[r2SCAN] Ru3Pt2Ni (P4/mmm), ε_biax = +0.75% in the (100) plane: D(E) averaged from about 0.2 eV below to about 0.2 eV above EF = 1.216 states/eV per atom, strain energy Es = 2.416 meV per atom, average of the two in-plane principal stresses (tension taken as positive) = 3.703 GPa
[PBEsol] SrAu2Al3 (P6/mmm): D(E) averaged from about 0.2 eV below to about 0.2 eV above EF = 0.331 states/eV per atom, Voigt–Reuss–Hill shear modulus = 46.67 GPa, Young's modulus (Voigt–Reuss–Hill average) = 119.2 GPa, single-crystal elastic constant C11 = 133.4 GPa, single-crystal elastic constant C12 = 48.82 GPa, single-crystal elastic constant C13 = 66.04 GPa
[r2SCAN] La2PtCu (Amm2), ε_biax = -1.2% in the (100) plane: D(E) averaged from about 0.2 eV below to about 0.2 eV above EF = 0.875 states/eV per atom, Fermi-surface average of vF = 3.960 10⁵ m/s, strain energy Es = 1.598 meV per atom, average of the two in-plane principal stresses (tension taken as positive) = -0.841 GPa
[HISS] TaHfSi (Fmmm), lattice parameters set to TaNbSi values: D(E) averaged from about 0.2 eV below to about 0.2 eV above EF = 0.391 states/eV per atom
[optB86b-vdW] Fe2Ga2S5 (P-3m1), +2.4% [11-20] uniaxial strain (remark: not the ground state): D(E) averaged from about 0.2 eV below to about 0.2 eV above EF = 0.866 states/eV per atom, spin polarization near EF = -64.95 %, maximum local spin moment = 3.247 Bohr magnetons
[r2SCAN] ordered In0.5Ga0.5Sb0.75As0.25 (P3m1), ε_biax = -3% in the (0001) plane: D(E) averaged from about 0.2 eV below to about 0.2 eV above EF = 0.060 states/eV per atom, strain energy Es = 19.23 meV per atom, average of the two in-plane principal stresses (tension taken as positive) = -3.537 GPa
[r2SCAN+SOC] PbGe2 (I4_1/amd): D(E) averaged from about 0.2 eV below to about 0.2 eV above EF = 0.127 states/eV per atom
[r2SCAN+SOC] α-Ta2C (P-3m1), +0.8% biaxial strain in the (11-20) plane: D(E) averaged from about 0.2 eV below to about 0.2 eV above EF = 0.195 states/eV per atom, strain energy Es = 2.953 meV per atom, average of the two in-plane principal stresses (tension taken as positive) = 4.309 GPa
[r2SCAN+SOC] Zr4Si2CN (P-3m1): D(E) averaged from about 0.2 eV below to about 0.2 eV above EF = 0.364 states/eV per atom
[LDA] AgIn (I41/amd): D(E) averaged from about 0.2 eV below to about 0.2 eV above EF = 0.333 states/eV per atom, Fermi-surface average of vF = 11.24 10⁵ m/s
[r2SCAN] Sr4As2N (I4/mmm) (remark: doubtful: the average over energy may be far from the value at the Fermi level itself, and can even change the other way): D(E) averaged from about 0.2 eV below to about 0.2 eV above EF = 0.680 states/eV per atom
[PBEsol] Ag2In (Cm): D(E) averaged from about 0.2 eV below to about 0.2 eV above EF = 0.300 states/eV per atom
[BEEF-vdW] ordered PtS1.5Te0.5 (P3m1), ε_biax = +3% in the (0001) plane (remark: doubtful: it relaxed to a cell whose proportions differ from the given one's by over 8%): D(E) averaged from about 0.2 eV below to about 0.2 eV above EF = 0.155 states/eV per atom, strain energy Es = 16.19 meV per atom, average of the two in-plane principal stresses (tension taken as positive) = 3.827 GPa
[vdW-DF2] ordered Hf0.5Ti1.5MoPt (I4mm): D(E) averaged from about 0.2 eV below to about 0.2 eV above EF = 0.694 states/eV per atom
[r2SCAN] In3SbS2 (Immm), 0.5 GPa: D(E) averaged from about 0.2 eV below to about 0.2 eV above EF = 0.239 states/eV per atom
[r2SCAN+SOC] WMoN (C2/m): D(E) averaged from about 0.2 eV below to about 0.2 eV above EF = 0.514 states/eV per atom